DFT results

1. NH2 adsorbed on Ru(10-15), 1.35 nm² cell: rev-vdW-DF2 average formation energy per adsorbate at a coverage of 0.7 nm⁻², relative to gas-phase NH3 and H2 -1.28 eV, average formation energy per adsorbate at a coverage of 3.0 nm⁻², relative to gas-phase NH3 and H2 -1.24 eV, average formation energy per adsorbate at a coverage of 5.9 nm⁻², relative to gas-phase NH3 and H2 -0.96 eV, average formation energy per adsorbate at a coverage of 8.9 nm⁻², relative to gas-phase NH3 and H2 -0.75 eV, average formation energy per adsorbate at a coverage of 10.3 nm⁻², relative to gas-phase NH3 and H2 -0.62 eV, average formation energy per adsorbate at a coverage of 11.8 nm⁻², relative to gas-phase NH3 and H2 -0.47 eV
2. an adlayer of N(CH3)2 on Si-terminated C49-TiSi2(021) (axes a < c < b), 1.36 nm² cell: optB88-vdW//rev-vdW-DF2 (remark: not checked against measurements; the surface itself rearranges; may be far too high, as forms that rebuild the surface were set aside) adlayer formation energy per adsorbate at 6.6 nm⁻², from CH4(g), NH3(g) and H2(g) 1.81 eV, adlayer formation energy per adsorbate at 7.4 nm⁻², from CH4(g), NH3(g) and H2(g) 2.16 eV
3. methylcyclopentadienyl (MeCp) adlayer on the (211) face of iridium, 1.09 nm² cell: rev-vdW-DF2 (remark: not checked against measurements; a forced packing, past saturation) average formation energy per adsorbate at a coverage of 3.7 nm⁻², relative to gas-phase CH4 and H2 4.75 eV
4. Mo(111) bearing an acac adlayer, 1.55 nm² cell, acac: acetylacetonate: RPBE//rev-vdW-DF2 (remark: not checked against measurements; lies above a mixture of thinner and denser layers in rev-vdW-DF2) adlayer formation energy per adsorbate at 1.3 nm⁻², from CH4(g), H2O(g) and H2(g) 4.93 eV
5. an adlayer of atomic C on Si-terminated tetragonal MoSi2(112), 1.24 nm² cell: rev-vdW-DF2 (remark: not checked against measurements; the surface itself rearranges; at best metastable in rev-vdW-DF2) average formation energy per adsorbate at a coverage of 8.1 nm⁻², relative to gas-phase CH4 and H2 2.36 eV
6. N,N'-dimethylacetamidinate adlayer on the (111) surface of rhodium, 1.57 nm² cell, Me-amd: N,N'-dimethylacetamidinate: r²SCAN+rVV10//rev-vdW-DF2 (remark: not checked against measurements; a forced packing, past saturation; the slab's lower magnetic state isn't used) adlayer formation energy per adsorbate at 4.5 nm⁻², from CH4(g), NH3(g) and H2(g) 4.41 eV
7. CN adsorbed on W(110), 1.14 nm² cell: RPBE//rev-vdW-DF2 (remark: a forced packing, past saturation) adlayer formation energy per adsorbate at 7.9 nm⁻², from CH4(g), NH3(g) and H2(g) 1.77 eV